CH₃ on Al₃Ta(110) with Al termination and an Cl precoverage of 8.6 per nm², slab cell with a surface area of 1.4 nm² / rev-vdW-DF2 (remark: the surface itself rearranges; the layer rearranges into a lower form than its reference; may include a further rebuilding of the surface) / shortest C–Al bond length between adsorbate and surface: 2.17 Å / d_max(C-H) within the adsorbate: 1.11 Å
CH₃ on Al₃Ti(110) with Al termination and an Br precoverage of 8.6 per nm², slab cell with a surface area of 1.4 nm² / rev-vdW-DF2 (remark: the surface itself rearranges; the layer has a lower arrangement that the search missed; may include a further rebuilding of the surface) / shortest C–Al bond length between adsorbate and surface: 2.01 Å / C-H bond length of the adsorbed species: 1.10 Å
C₂H₄ adsorbate on Ni₂Al₃(101̄1), Al-terminated / rev-vdW-DF2 / shortest C–Al bond length between adsorbate and surface: 2.03 Å / d_max(C-H) within the adsorbate: 1.11 Å / length of the C–C bond in the adsorbed state: 1.54 Å
CH₂CCHCC adsorbate on NiAl(100), Al-terminated / rev-vdW-DF2 / shortest C–Al bond length between adsorbate and surface: 1.96 Å / d_max(C-C) within the adsorbate: 1.47 Å / d_max(C-H) within the adsorbate: 1.10 Å
C2H4 adsorbed on bare Al(111), coverage 0.91 per nm², intact / r²SCAN+rVV10 / shortest bond from adsorbate C to surface Al: 2.04 Å / largest change in C-C bond length on adsorption: 0.206 Å / largest-magnitude change in C-H bond length on adsorption (signed): 0.011 Å
CH₃ on θ-CuAl₂(101), Al/Cu termination / rev-vdW-DF2 / shortest C–Al bond length between adsorbate and surface: 2.00 Å / C-H bond length of the adsorbed species: 1.10 Å
CH₃C(CH₂)CH₂ adsorbed on Al/Cu-terminated η2-CuAl(001) (axes b < c < a) / rev-vdW-DF2 / shortest C–Al bond length between adsorbate and surface: 2.15 Å / d_max(C-C) within the adsorbate: 1.50 Å